Compound	System	Method	Remark	log10 of the site-normalized net reaction rate in s⁻¹ at 150 °C, with competing channels neglected	log10 of the site-normalized net reaction rate in s⁻¹ at 250 °C, with competing channels neglected	log10 of the site-normalized net reaction rate in s⁻¹ at 350 °C, with competing channels neglected	log10 of the site-normalized net reaction rate in s⁻¹ at 450 °C, with competing channels neglected
SiOCH, modeled as methylated amorphous SiO₂ with 2.8 Si-CH₃ and 1.4 OH per nm²	reaction C5HF6O2* + H2 → Hhfac + H* at a full inhibitor layer of hexafluoroacetylacetone (enol) (bound by Hhfac + OH* → C5HO2F6* + H2O; 0.7 per nm²), 1.45 nm² cell, gas at 10 Pa	transition-state theory on rev-vdW-DF2//r2SCAN+rVV10	r2SCAN+rVV10 missed its lab check on layers' densities and losses; one patch of a glass that a learned potential made; the slab may have a lower form	-18.5	-14.6	-12.0	-10.2